BeCd2Te3 (space group P3m1), on the lattice of BeZn2Te3; r2SCAN meta-GGA; calculated minimum direct band gap: 2.199 eV
InAuZr (space group No. 216), cell parameters taken from TiAuIn; evGW@r2SCAN; calculated minimum direct band gap: 1.045 eV
Al2Li2Se3Te (space group No. 5); DD-r2SCANH; calculated minimum direct band gap: 4.213 eV
Al2GaP3 (space group No. 156), under an applied pressure of 4 GPa; MS0; calculated minimum direct band gap: 2.836 eV
cesium hexafluoroplatinate(IV) (Cs2PtF6) (space group No. 225); HSEsol; calculated minimum direct band gap: 5.003 eV
CuLiS (space group No. 194); WC; calculated minimum direct band gap: 1.118 eV
ZnCdSeTe (space group No. 9); r2SCAN meta-GGA; calculated minimum direct band gap: 1.289 eV
RbNa2H3 (space group Immm); DFT (PBEsol); calculated minimum direct band gap: 2.976 eV